DFT (r2SCAN) predicts that LiYHf5Zr10O30 (P1, triclinic) has a V/N of 12.2 A^3/atom.